crystal & system & method & remark & result \\
\hline
loss of one H atom from adsorbed CH₃CH₂OH to the Mo(110) surface, leaving CH₃CHOH* and H* & - & harmonic transition-state theory on r2SCAN+rVV10//rev-vdW-DF2 & the same calculation in rev-vdW-DF2 missed its lab check on barriers & log₁₀ of the forward rate constant kf (s⁻¹) at 200 °C 6.8; log₁₀ of the forward rate constant kf (s⁻¹) at 300 °C 7.8; log₁₀ of the forward rate constant kf (s⁻¹) at 400 °C 8.5; common logarithm of the rate constant of the back reaction in s⁻¹ per site, at 300 °C and unit coverages 2.3; base-10 logarithm of the reactive sticking coefficient at 300 °C -0.2 \\
the reaction CHCHCHCHCO* + O* → CCHCHCHCO* + OH* on Rh(111) & - & harmonic transition-state theory on RPBE//rev-vdW-DF2 & - & lg(kf/s⁻¹) at 200 °C, site-normalised, unit coverages -1.4; lg(kf/s⁻¹) at 300 °C, site-normalised, unit coverages 1.2; lg(kf/s⁻¹) at 400 °C, site-normalised, unit coverages 3.0; common logarithm of the rate constant of the back reaction in s⁻¹ per site, at 300 °C and unit coverages 3.8 \\
OH_ads → H_ads + O_ads on O-precovered Ru(0001), with 11.8 × 10^14 O atoms/cm² already on the surface & 1.02 nm² cell & harmonic transition-state theory on optB88-vdW//rev-vdW-DF2 & the same calculation in rev-vdW-DF2 missed its lab check on clean surfaces' barriers; the layer rearranges into a higher form than its reference, and a lower one may exist & log₁₀ of the forward rate constant kf (s⁻¹) at 200 °C -0.4; log₁₀ of the forward rate constant kf (s⁻¹) at 300 °C 1.9; log₁₀ of the forward rate constant kf (s⁻¹) at 400 °C 3.6; common logarithm of the rate constant of the back reaction in s⁻¹ per site, at 300 °C and unit coverages 5.5 \\
CH₂OH* → CHOH* + H* on the Si-terminated CoSi₂(111) surface & - & harmonic transition-state theory on RPBE//rev-vdW-DF2 & - & log₁₀ of the forward rate constant kf (s⁻¹) at 200 °C 7.8; log₁₀ of the forward rate constant kf (s⁻¹) at 300 °C 8.7; log₁₀ of the forward rate constant kf (s⁻¹) at 400 °C 9.2; common logarithm of the rate constant of the back reaction in s⁻¹ per site, at 300 °C and unit coverages 9.6 \\
the reaction NO* → N* + O* on W(110) & - & harmonic transition-state theory on optB88-vdW//rev-vdW-DF2 & the same calculation in rev-vdW-DF2 missed its lab check on barriers; the saddle has no imaginary mode on a rigid slab; the saddle is mainly another motion than the bond's breaking & log₁₀ of the forward rate constant kf (s⁻¹) at 200 °C 12.6; log₁₀ of the forward rate constant kf (s⁻¹) at 300 °C 12.6; log₁₀ of the forward rate constant kf (s⁻¹) at 400 °C 12.6; common logarithm of the rate constant of the back reaction in s⁻¹ per site, at 300 °C and unit coverages -17.4 \\
decomposition of surface-bound SiC into carbon and Si adatoms on Ir(111) & - & harmonic transition-state theory on RPBE//rev-vdW-DF2 & - & log₁₀ of the forward rate constant kf (s⁻¹) at 200 °C 10.0; log₁₀ of the forward rate constant kf (s⁻¹) at 300 °C 10.4; log₁₀ of the forward rate constant kf (s⁻¹) at 400 °C 10.7; common logarithm of the rate constant of the back reaction in s⁻¹ per site, at 300 °C and unit coverages 6.6 \\
the reaction Ni(cyclo[CCHCHCHCH])(CH2CHCH2)* → Ni(CH2CHCH2)* + cyclo[CCHCHCHCH]* on Ni-terminated δ-Ni2Si(100) (axes b < a < c) & - & harmonic transition-state theory on rev-vdW-DF2 & this method missed its lab check on barriers & log₁₀ of the forward rate constant kf (s⁻¹) at 200 °C 7.5; log₁₀ of the forward rate constant kf (s⁻¹) at 300 °C 8.4; log₁₀ of the forward rate constant kf (s⁻¹) at 400 °C 9.1; common logarithm of the rate constant of the back reaction in s⁻¹ per site, at 300 °C and unit coverages 12.3 \\
the reaction acac* → CH3C(O)CHC(CH2)O* + H* on Al/Co-terminated CoAl(110) & acac: acetylacetonate & harmonic transition-state theory on r2SCAN+rVV10//rev-vdW-DF2 & the same calculation in rev-vdW-DF2 missed its lab check on barriers; the slab's lower magnetic state isn't used & log₁₀ of the forward rate constant kf (s⁻¹) at 200 °C 7.3; log₁₀ of the forward rate constant kf (s⁻¹) at 300 °C 8.3; log₁₀ of the forward rate constant kf (s⁻¹) at 400 °C 9.0; common logarithm of the rate constant of the back reaction in s⁻¹ per site, at 300 °C and unit coverages 4.4 \\
conversion of adsorbed CH₃N(CH₃)CH₂CHN(CH₃)CH₃ and adsorbed oxygen into adsorbed CH₃N(CH₃)CHCHN(CH₃)CH₃ and adsorbed OH on Co(0001) & - & harmonic transition-state theory on optB88-vdW//rev-vdW-DF2 & the same calculation in rev-vdW-DF2 missed its lab check on barriers & lg(kf/s⁻¹) at 200 °C, site-normalised, unit coverages 1.7; lg(kf/s⁻¹) at 300 °C, site-normalised, unit coverages 3.8; lg(kf/s⁻¹) at 400 °C, site-normalised, unit coverages 5.2; common logarithm of the rate constant of the back reaction in s⁻¹ per site, at 300 °C and unit coverages 4.1 \\
surface reaction CHCHCHCHCC(ads) → CCHCHCHCC(ads) + H(ads) on the Mo/N-terminated (001) plane of β-Mo₂N & - & harmonic transition-state theory on rev-vdW-DF2 & this method missed its lab check on barriers & log₁₀ of the forward rate constant kf (s⁻¹) at 200 °C 8.8; log₁₀ of the forward rate constant kf (s⁻¹) at 300 °C 9.7; log₁₀ of the forward rate constant kf (s⁻¹) at 400 °C 10.3; common logarithm of the rate constant of the back reaction in s⁻¹ per site, at 300 °C and unit coverages 5.5 \\
elementary step Al(CH₃)₂* + TiF₄* → Al(CH₃)₂F* + TiF₃* on Al-terminated Al₃Ti(110) & - & harmonic transition-state theory on optB88-vdW//rev-vdW-DF2 & the same calculation in rev-vdW-DF2 missed its lab check on barriers; the saddle has no imaginary mode on a rigid slab & lg(kf/s⁻¹) at 200 °C, site-normalised, unit coverages 6.1; lg(kf/s⁻¹) at 300 °C, site-normalised, unit coverages 7.2; lg(kf/s⁻¹) at 400 °C, site-normalised, unit coverages 8.0; common logarithm of the rate constant of the back reaction in s⁻¹ per site, at 300 °C and unit coverages 11.0 \\
MoI₄* + SiCl₃* → MoI₃* + SiCl₃I* step on the (112) surface of tetragonal MoSi₂ with Si termination & - & harmonic transition-state theory on RPBE//rev-vdW-DF2 & the surface itself rearranges; only an estimate, as no saddle converged & lg(kf/s⁻¹) at 200 °C, site-normalised, unit coverages -4.0; lg(kf/s⁻¹) at 300 °C, site-normalised, unit coverages -1.1; lg(kf/s⁻¹) at 400 °C, site-normalised, unit coverages 0.9; common logarithm of the rate constant of the back reaction in s⁻¹ per site, at 300 °C and unit coverages -6.1 \\
reaction AlH2(Me-amd)* → AlH2* + Me-amd* on Al-terminated RuAl(100) & Me-amd: N,N'-dimethylacetamidinate & harmonic transition-state theory on optB88-vdW//rev-vdW-DF2 & the same calculation in rev-vdW-DF2 missed its lab check on barriers; the saddle is mainly another motion than the bond's breaking & log₁₀ of the forward rate constant kf (s⁻¹) at 200 °C 7.0; log₁₀ of the forward rate constant kf (s⁻¹) at 300 °C 8.0; log₁₀ of the forward rate constant kf (s⁻¹) at 400 °C 8.7; common logarithm of the rate constant of the back reaction in s⁻¹ per site, at 300 °C and unit coverages 7.4; base-10 logarithm of the reactive sticking coefficient at 300 °C 0.0 \\
breakdown of CHCHCHC(C)C already adsorbed on Ni/Si-terminated NiSi(111) into CHCHCH* and CCC* & - & harmonic transition-state theory on rev-vdW-DF2 & this method missed its lab check on barriers & log₁₀ of the forward rate constant kf (s⁻¹) at 200 °C 4.4; log₁₀ of the forward rate constant kf (s⁻¹) at 300 °C 6.0; log₁₀ of the forward rate constant kf (s⁻¹) at 400 °C 7.1; common logarithm of the rate constant of the back reaction in s⁻¹ per site, at 300 °C and unit coverages 0.7 \\
SiH₄(a) + Cl(a) → SiH₃(a) + HCl(a) step on the Si termination of TiSi(210) (axis lengths b < c < a) & - & harmonic transition-state theory on rev-vdW-DF2 & this method missed its lab check on barriers; only an estimate, as no saddle converged & lg(kf/s⁻¹) at 200 °C, site-normalised, unit coverages 0.2; lg(kf/s⁻¹) at 300 °C, site-normalised, unit coverages 2.7; lg(kf/s⁻¹) at 400 °C, site-normalised, unit coverages 4.5; common logarithm of the rate constant of the back reaction in s⁻¹ per site, at 300 °C and unit coverages 12.0 \\
reaction MoH2Cp2* + H* → MoHCp2* + H2* on Si-terminated Mo3Si(110) & - & harmonic transition-state theory on rev-vdW-DF2 & this method missed its lab check on barriers & lg(kf/s⁻¹) at 200 °C, site-normalised, unit coverages 11.3; lg(kf/s⁻¹) at 300 °C, site-normalised, unit coverages 11.7; lg(kf/s⁻¹) at 400 °C, site-normalised, unit coverages 12.0; common logarithm of the rate constant of the back reaction in s⁻¹ per site, at 300 °C and unit coverages 9.4 \\
the reaction SiBr2Cl2* → SiBr2Cl* + Cl* on Si-terminated tetragonal WSi2(112) & - & harmonic transition-state theory on rev-vdW-DF2 & this method missed its lab check on barriers; a lower path, on which other bonds change too, may exist & log₁₀ of the forward rate constant kf (s⁻¹) at 200 °C 6.8; log₁₀ of the forward rate constant kf (s⁻¹) at 300 °C 8.0; log₁₀ of the forward rate constant kf (s⁻¹) at 400 °C 8.8; common logarithm of the rate constant of the back reaction in s⁻¹ per site, at 300 °C and unit coverages -6.1; base-10 logarithm of the reactive sticking coefficient at 300 °C -5.1 \\
step cyclo[C(CH)CCCHCH]_ads → CHCCHCHCC_ads on the IrSi(011) slab terminated by Si (bulk cell axes b < a < c) & - & harmonic transition-state theory on r2SCAN+rVV10//rev-vdW-DF2 & the same calculation in rev-vdW-DF2 missed its lab check on barriers; the barrier may be too low, as DFT didn't follow the whole path & log₁₀ of the forward rate constant kf (s⁻¹) at 200 °C -8.8; log₁₀ of the forward rate constant kf (s⁻¹) at 300 °C -4.9; log₁₀ of the forward rate constant kf (s⁻¹) at 400 °C -2.1; log10 kb(300 °C) in s⁻¹, backward reaction 4.5 \\
SiH₃SiH₂* decomposition to SiH₃* + SiH₂* on an Si-terminated PtSi(011) slab with axes labelled so that b < a < c & - & harmonic transition-state theory on r2SCAN+rVV10//rev-vdW-DF2 & the same calculation in rev-vdW-DF2 missed its lab check on barriers & log₁₀ of the forward rate constant kf (s⁻¹) at 200 °C 4.4; log₁₀ of the forward rate constant kf (s⁻¹) at 300 °C 5.8; log₁₀ of the forward rate constant kf (s⁻¹) at 400 °C 6.8; common logarithm of the rate constant of the back reaction in s⁻¹ per site, at 300 °C and unit coverages 1.4 \\
scission of SiF₃CH₃* into SiF₂CH₃* and F* on Si-terminated MnP-type RhSi(011) (cell axes ordered b < a < c) & - & harmonic transition-state theory on rev-vdW-DF2 & this method missed its lab check on barriers & log₁₀ of the forward rate constant kf (s⁻¹) at 200 °C 3.9; log₁₀ of the forward rate constant kf (s⁻¹) at 300 °C 5.3; log₁₀ of the forward rate constant kf (s⁻¹) at 400 °C 6.3; common logarithm of the rate constant of the back reaction in s⁻¹ per site, at 300 °C and unit coverages -0.1; base-10 logarithm of the reactive sticking coefficient at 300 °C -7.6 \\
bond-breaking step that turns adsorbed CH₃N into adsorbed CH₂N plus hydrogen adatom on N/Ti-terminated TiN(100) & - & harmonic transition-state theory on rev-vdW-DF2 & this method missed its lab check on barriers & log₁₀ of the forward rate constant kf (s⁻¹) at 200 °C 3.1; log₁₀ of the forward rate constant kf (s⁻¹) at 300 °C 4.7; log₁₀ of the forward rate constant kf (s⁻¹) at 400 °C 5.8; common logarithm of the rate constant of the back reaction in s⁻¹ per site, at 300 °C and unit coverages 10.0 \\
decomposition of adsorbed SiI₂OC(CH₃)(CHC(CH₃)(O)) to adsorbed acetylacetonate and adsorbed SiI₂ on the ruthenium/silicon-terminated (110) face of RuSi in the CsCl structure & acac: acetylacetonate & harmonic transition-state theory on optB88-vdW//rev-vdW-DF2 & the same calculation in rev-vdW-DF2 missed its lab check on barriers & log₁₀ of the forward rate constant kf (s⁻¹) at 200 °C 2.4; log₁₀ of the forward rate constant kf (s⁻¹) at 300 °C 4.2; log₁₀ of the forward rate constant kf (s⁻¹) at 400 °C 5.4; common logarithm of the rate constant of the back reaction in s⁻¹ per site, at 300 °C and unit coverages 9.8 \\
loss of one H atom from adsorbed CH₂CC to the Cu(111) surface, leaving CHCC* and H* & - & harmonic transition-state theory on optB88-vdW//rev-vdW-DF2 & the same calculation in rev-vdW-DF2 missed its lab check on barriers & log₁₀ of the forward rate constant kf (s⁻¹) at 200 °C -1.4; log₁₀ of the forward rate constant kf (s⁻¹) at 300 °C 1.1; log₁₀ of the forward rate constant kf (s⁻¹) at 400 °C 2.9; common logarithm of the rate constant of the back reaction in s⁻¹ per site, at 300 °C and unit coverages 7.3 \\
surface step SiH₂OC(CH₃)(CHC(CH₃)(O))* → SiHOC(CH₃)(CHC(CH₃)(O))* + H* on the Co/Si-terminated CoSi(100) surface & - & harmonic transition-state theory on r2SCAN+rVV10//rev-vdW-DF2 & the same calculation in rev-vdW-DF2 missed its lab check on barriers; the slab's lower magnetic state isn't used & log₁₀ of the forward rate constant kf (s⁻¹) at 200 °C 8.9; log₁₀ of the forward rate constant kf (s⁻¹) at 300 °C 9.8; log₁₀ of the forward rate constant kf (s⁻¹) at 400 °C 10.4 \\
SiBrI* → SiBr* + I* on the Si/Ti-terminated C54-TiSi₂(131) surface (lattice parameters a < b < c) & - & harmonic transition-state theory on RPBE//rev-vdW-DF2 & a bond is so stretched that an adsorbate may be little more than its pieces; a lower path, on which other bonds change too, may exist; the barrier may be far too high, as the path may not begin at the reactant's lowest pose; the path may not begin at the reactant's pose & log₁₀ of the forward rate constant kf (s⁻¹) at 200 °C 2.5; log₁₀ of the forward rate constant kf (s⁻¹) at 300 °C 4.3; log₁₀ of the forward rate constant kf (s⁻¹) at 400 °C 5.6 \\
ALD surface step Al(CH₃CH(CH₂)CH₃)(CH₂CHCH₂)* → Al(CH₂CHCH₂)* + CH₃CH(CH₂)CH₃* on the Al/Rh-terminated RhAl(110) slab & - & harmonic transition-state theory on r2SCAN+rVV10//rev-vdW-DF2 & the same calculation in rev-vdW-DF2 missed its lab check on barriers & log₁₀ of the forward rate constant kf (s⁻¹) at 200 °C 4.4; log₁₀ of the forward rate constant kf (s⁻¹) at 300 °C 5.9; log₁₀ of the forward rate constant kf (s⁻¹) at 400 °C 6.9; common logarithm of the rate constant of the back reaction in s⁻¹ per site, at 300 °C and unit coverages 9.2 \\
breakdown of CHNH₂ already adsorbed on Al/Sc-terminated Al₃Sc(111) into NH₂* and CH* & - & harmonic transition-state theory on r2SCAN+rVV10//rev-vdW-DF2 & the same calculation in rev-vdW-DF2 missed its lab check on barriers & log₁₀ of the forward rate constant kf (s⁻¹) at 200 °C 1.9; log₁₀ of the forward rate constant kf (s⁻¹) at 300 °C 4.0; log₁₀ of the forward rate constant kf (s⁻¹) at 400 °C 5.5; common logarithm of the rate constant of the back reaction in s⁻¹ per site, at 300 °C and unit coverages -1.8 \\
reaction (Cp)* → cyclo[CCHCHCHCH]* + H* on Al-terminated γ-TiAl(110) & - & harmonic transition-state theory on rev-vdW-DF2 & this method missed its lab check on barriers & log₁₀ of the forward rate constant kf (s⁻¹) at 200 °C 3.3; log₁₀ of the forward rate constant kf (s⁻¹) at 300 °C 4.9; log₁₀ of the forward rate constant kf (s⁻¹) at 400 °C 6.0; common logarithm of the rate constant of the back reaction in s⁻¹ per site, at 300 °C and unit coverages 3.9 \\
the reaction TaF5* + Al* → TaF4* + AlF* on Al-terminated Al3Ta(110) & - & harmonic transition-state theory on optB88-vdW//rev-vdW-DF2 & the same calculation in rev-vdW-DF2 missed its lab check on barriers & lg(kf/s⁻¹) at 200 °C, site-normalised, unit coverages 6.5; lg(kf/s⁻¹) at 300 °C, site-normalised, unit coverages 7.7; lg(kf/s⁻¹) at 400 °C, site-normalised, unit coverages 8.5; common logarithm of the rate constant of the back reaction in s⁻¹ per site, at 300 °C and unit coverages 7.1 \\
the reaction Ta(NH3)Cl5* → Ta(HCl)(NH2)Cl4* on N-terminated ε-TaN(10-11) & - & harmonic transition-state theory on r2SCAN+rVV10//rev-vdW-DF2 & the same calculation in rev-vdW-DF2 missed its lab check on barriers; only an estimate, as no saddle converged & log₁₀ of the forward rate constant kf (s⁻¹) at 200 °C -16.6; log₁₀ of the forward rate constant kf (s⁻¹) at 300 °C -11.0; log₁₀ of the forward rate constant kf (s⁻¹) at 400 °C -7.0; log10 kb(300 °C) in s⁻¹, backward reaction 13.1 \\
surface reaction NiO(Me-amd)(ads) → NiO(ads) + Me-amd(ads) on Ni(111) & Me-amd: N,N'-dimethylacetamidinate & harmonic transition-state theory on r2SCAN+rVV10//rev-vdW-DF2 & the same calculation in rev-vdW-DF2 missed its lab check on barriers & log₁₀ of the forward rate constant kf (s⁻¹) at 200 °C 6.1; log₁₀ of the forward rate constant kf (s⁻¹) at 300 °C 7.4; log₁₀ of the forward rate constant kf (s⁻¹) at 400 °C 8.3; common logarithm of the rate constant of the back reaction in s⁻¹ per site, at 300 °C and unit coverages 11.0 \\